First-principles data

When N_O (4-fold site) in BaCaRu2O8 (P-1) (1/24 substitution) is calculated with HSE12, the theoretical width of the largest electronic gap close to EF is 2.475 eV, the theoretical energy gap between occupied and unoccupied states is 2.475 eV, the total magnetization of the cell is 11 μ_B and the largest on-site spin moment is 0.970 μ_B.